Simulation summary

At the r2SCAN with a full core hole level, the mean spectrum of 8 random O atoms in amorphous In-Ga-Zn oxide (In:Ga:Zn = 5:1:3) (defect-free, quenched sample 1, 1 eV broadening, energy scale calibrated to ZnO's measured peak) (remark: such values missed their lab check; a learned potential made the glass) shows an O K-edge XANES onset energy at σ = 0.25 Mb of 531.65 eV, an E_centroid (O K-edge XAS, 528–548 eV) of 538.25 eV, an O K-edge XANES peak energy (peak 1 of 2) of 533.7 eV and an absorption peak position E_peak at the O K edge (peak 2 of 2) of 537.2 eV.
According to LAK on r2SCAN geometries, an O atom (bonded to 2 In and 2 Zn at 1.95 to 2.32 Å) in amorphous oxide with a metal composition of In:Ga:Zn = 4:2:3 (sample 5, generated by quenching, no defect introduced) (remark: such values missed their lab check; a learned potential made the glass) has a ¹⁷O QCC (C_Q) of 1.69 MHz.
According to scalar-relativistic r2SCAN, a pair of neutral B and Cl atoms in vacuum (lowest state found, positive when the dipole vector (− to +) points toward Cl) has a net electric dipole at a pair distance of 0.3 Å of -3.51 D, a net electric dipole at a pair distance of 0.35 Å of -3.27 D, a net electric dipole at a pair distance of 0.4 Å of -3.06 D, a net electric dipole at a pair distance of 0.45 Å of -2.85 D, a net electric dipole at a pair distance of 0.5 Å of -2.65 D and a net electric dipole at a pair distance of 0.6 Å of -2.37 D.
According to binary-encounter-Bethe (BEB) theory on Hartree-Fock orbitals with an ωB97M-V threshold, gaseous SiF2(OH) (name: difluoro(hydroxo)silicon) (remark: not checked against measurements) has a σ_max (total electron-impact ionization) of 5.85 Å² and an electron energy at the peak of the ionisation cross section of 104 eV.